Calculations on the rhombohedral Sr3Pt2 (10-11) surface (R-3) with DFT (r2SCAN) yield an energy of adsorption of CO (r²SCAN meta-GGA) of -1.232 eV.

With DFT (r2SCAN), we obtain for rhombohedral Pd20Te7 (R-3) (remark: −1.47 eV on another face) an energy of adsorption of CO (r²SCAN meta-GGA) of -1.84 eV.

With DFT (r2SCAN), we obtain for the tetragonal Zr3Pt4Sb4 (102) surface (I-42m) (slab: large) an energy of adsorption of CO (r²SCAN meta-GGA) of -1.705 eV.

With DFT (r2SCAN), we obtain for the cubic Fe13Pt3 (110) surface (Pm-3m) (slab: large) an energy of adsorption of CO (r²SCAN meta-GGA) of -1.848 eV.

With DFT (r2SCAN), we obtain for the tetragonal AgAu5Si (001) surface (P4/mmm) an energy of adsorption of CO (r²SCAN meta-GGA) of -0.45 eV.

With DFT (r2SCAN), we obtain for the tetragonal Mn2Pd3 (105) surface (I4/mmm) (slab: large) an energy of adsorption of CO (r²SCAN meta-GGA) of -1.25 eV.

Calculations on a (20-1)-oriented surface of monoclinic WAs2 (tungsten diarsenide) (C2/m) with DFT (r2SCAN) yield an energy of adsorption of CO (r²SCAN meta-GGA) of -1.132 eV.

With DFT (r2SCAN), we obtain for the L12 HfPt3 (111) surface (slab: large) an energy of adsorption of CO (r²SCAN meta-GGA) of -1.794 eV.

With DFT (r2SCAN), we obtain for the orthorhombic KPd2Hg3 (100) surface (Cmcm) an energy of adsorption of CO (r²SCAN meta-GGA) of -1.01 eV.

With DFT (r2SCAN), we obtain for the orthorhombic UIrSi (101) surface (Pnma) (slab: large) an energy of adsorption of CO (r²SCAN meta-GGA) of -1.894 eV.

Calculations on a (10-11)-oriented surface of hexagonal RhB (rhodium monoboride) (P63/mmc) (slab: large) with DFT (r2SCAN) yield an energy of adsorption of CO (r²SCAN meta-GGA) of -1.459 eV.

Calculations on the tetragonal Mn2Pd6B (100) surface (P4/mmm) with DFT (r2SCAN) yield an energy of adsorption of CO (r²SCAN meta-GGA) of -1.04 eV.

Calculations on the tetragonal ZrNb2Al4 (101) surface (I4/mmm) with DFT (r2SCAN) yield an energy of adsorption of CO (r²SCAN meta-GGA) of -1.848 eV.

Calculations on the orthorhombic TaNb2Au (001) surface (Cmmm) with DFT (r2SCAN) yield an energy of adsorption of CO (r²SCAN meta-GGA) of -1.21 eV.

With DFT (r2SCAN), we obtain for the (010) surface of TiRu3O8 (Immm) an energy of adsorption of CO (r²SCAN meta-GGA) of -1.434 eV.

With DFT (r2SCAN), we obtain for the orthorhombic NbWB2 (111) surface (Amm2) an energy of adsorption of CO (r²SCAN meta-GGA) of -1.92 eV.

Calculations on the rhombohedral Tm3Pt4 (0001) surface (R-3) (slab: large) with DFT (r2SCAN) yield an energy of adsorption of CO (r²SCAN meta-GGA) of -1.936 eV.

With DFT (r2SCAN), we obtain for the eta-carbide-type Ti4Ni2O (111) surface (slab: large) an energy of adsorption of CO (r²SCAN meta-GGA) of -3.424 eV.

Calculations on the cubic Ti8ON7 (100) surface (Fm-3m) with DFT (r2SCAN) yield an energy of adsorption of CO (r²SCAN meta-GGA) of -1.027 eV.

Calculations on the (111) surface of TiAuGa2 (P4/mmm) with DFT (r2SCAN) yield an energy of adsorption of CO (r²SCAN meta-GGA) of -1.53 eV.

Calculations on the trigonal Zr3Nb6C8 (2-1-12) surface (P-31m) (slab: large) with DFT (r2SCAN) yield an energy of adsorption of CO (r²SCAN meta-GGA) of -2.107 eV.

With DFT (r2SCAN), we obtain for the MnP-type palladium monogermanide (010) surface (slab: large) an energy of adsorption of CO (r²SCAN meta-GGA) of -0.773 eV.

Calculations on the fcc elemental rhodium (111) surface with DFT (r2SCAN) yield an energy of adsorption of CO (r²SCAN meta-GGA) of -2.112 eV.

Calculations on the (111) surface of HfIr3 (Pm-3m) with DFT (r2SCAN) yield an energy of adsorption of CO (r²SCAN meta-GGA) of -2.47 eV.